Simulation summary

crystal; case; method; remark; vertical level above valence band of 4H-SiC (charge -1 to 0) [eV]; relaxation energy after the vertical transition (charge -1 to 0) [eV]; mass-weighted displacement ΔQ between the charge states (0/-1) [amu^½ Å]
C on Si's site near the interface of nitrided SiO2 on the polar faces of 4H-SiC; 1.1 Å into the 4H-SiC from interface 2, the C face, (000-1), of 4H-SiC against nitrided SiO2, at a site bonded to 2 C + 2 N; HSE06 hybrid DFT; "one site in one model; includes a wider rearrangement of the stack; this method missed its lab check; includes rebonding"; 0.47; 1.33; 7.0